{"formula": "TiMn3As4", "sg": "#194", "xc": "DFT (r2SCAN)", "density [g/cm³]": 6.17, "energy above competing phases [meV/atom]": 43, "cohesive energy [eV/atom]": 3.80, "states at Fermi level [per eV per atom]": 0.39}
{"formula": "CsCl-type PdIn", "xc": "phonons alone in r2SCAN, at 300 K", "mean free path of electrons at 300 K in r2SCAN [nm]": 9.8}
{"formula": "MgGa", "sg": "#136", "xc": "r2SCAN, from the optical spectrum", "plasma energy of the free electrons [eV]": 4.52}
{"formula": "Cd2OTe", "sg": "#122", "xc": "Boltzmann equation in r2SCAN", "remark": "without scattering by electrons", "ratio of the best direction's lattice thermal conductivity to the worst's at 300 K by the Boltzmann equation in r2SCAN": 1.04, "lattice thermal conductivity in its worst direction at 300 K by the Boltzmann equation in r2SCAN [W/(m K)]": 2.34, "mean lattice thermal conductivity in r2SCAN at 300 K [W/(m K)]": 2.4}
{"formula": "Ge2Te3", "sg": "#1", "xc": "AMSET without the carriers' screening of phonons (r2SCAN's bands fitted to HSE06's, with spin-orbit coupling)", "mobility of electrons at 600 K by AMSET [cm²/(V s)]": 10, "peak power factor with electrons at 600 K by AMSET [μW/(cm K²)]": 6.8, "Seebeck coefficient with 10¹⁹ electrons per cm³ at 600 K by AMSET [μV/K]": -442, "peak figure of merit with electrons at 600 K for an assumed lattice": 0.36, "mobility of electrons at 600 K by AMSET along the second-best axis [cm²/(V s)]": 8, "rate at which polar phonons scatter electrons in the pure crystal at 600 K [per ps]": 114.7}
{"formula": "ScCo2In", "sg": "#225", "xc": "DFT (r2SCAN)", "volume [Å³ per atom]": 15.4}
{"formula": "Cu2Mg5Cd3Cl18", "sg": "#150", "case": "temperature: 300", "xc": "PET-OMAD, anharmonic (SCPH), static frequency at 300 K, on a structure that the potential relaxed and DFT didn't", "static frequency of the lowest optical mode at Γ at 300 K by SCPH in a learned potential [cm⁻¹]": -264}
{"formula": "Ti4TaN5", "sg": "#87", "case": "temperature: 300", "xc": "self-consistent phonons (a learned potential corrected by r2SCAN, on DFT's structure as the potential relaxed it when warm)", "lowest static frequency in the superlattice at 300 K by SCPH in a potential corrected to r2SCAN [cm⁻¹]": 98, "static frequency of the softest mode that doubles the cell at 300 K by SCPH in a potential corrected to r2SCAN [cm⁻¹]": 105, "static frequency of the lowest optical mode at Γ at 300 K by SCPH in a potential corrected to r2SCAN [cm⁻¹]": 135, "anharmonicity σ, with zero-point motion, at 300 K by SCPH in a potential corrected to r2SCAN": 0.21, "volume at 300 K by SCPH in a potential corrected to r2SCAN [Å³ per atom]": 9.83, "vibrational free energy at 300 K by SCPH in a potential corrected to r2SCAN [meV per atom]": 47.6}
{"formula": "Pd19Pt2Au6O30", "sg": "#71", "case": "gap: HSE06", "xc": "Meep, on r2SCAN", "mask's difference in best focus between two pitches [nm]": 5.9, "contrast of the mask's dense lines [%]": 98.9}
{"formula": "Y4Pd3Al", "sg": "#25", "xc": "DFT (r2SCAN)", "net moment [μB per atom]": 0.00}
{"formula": "NaSrLaZn3O6", "sg": "#1", "xc": "DFT (r2SCAN)", "energy of formation [eV per atom]": -2.23}
{"formula": "CaLaNd2Te4", "sg": "P4/mmm", "case": "(100) surface", "xc": "DFT (r2SCAN)", "surface energy [J/m²]": 0.44}